Task: estimate the OFR2 result for the point defect Zn_Ge in chalcopyrite CdGeP2 (1-in-8 replacement) (remark: doubtful: it includes the strain energy of another functional's geometry).
Answer: substitution energy 1.05 eV

Task: estimate the optPBE-vdW result for As substituting for Ti in TiRh3 [Pm-3m] (1 in 8) (remark: doubtful: it includes the strain energy of another functional's geometry).
Answer: substitution energy 2.08 eV

Q: What does PBEsol+DMFT give for the (110) monoclinic Ni2Ge3O8 surface [C2/m, no. 12] (slab thickness = 14.6 Å)?
A: The maximum long-time d-shell magnetic moment in the paramagnetic phase is 1.906 Bohr magnetons and the instantaneous d-shell moment (maximum over sites) is 1.934 Bohr magnetons.

Task: estimate the GGA-PBEsol result for Ag substituting for Fe in FeIn2Se4 [I-42m] (1 in 5).
Answer: density of states within about 0.4 eV of the Fermi energy 0.314 states/eV per atom, spin polarisation in the vicinity of the Fermi level -75.03 %, total spin magnetic moment of the cell 17 Bohr magnetons and largest local magnetic moment (spin contribution) 3.260 Bohr magnetons